CsCl-type CuZr | SCAN | density of states within about 0.2 eV of the Fermi energy: 1.414 states/eV per atom | average band velocity magnitude at E<sub>F</sub>: 2.792 10⁵ m/s
ZrFe<sub>2</sub>C (#225), with the lattice vectors of TiFe<sub>2</sub>C | GGA-PBEsol (remark: doubtful) | density of states within about 0.2 eV of the Fermi energy: 0.080 states/eV per atom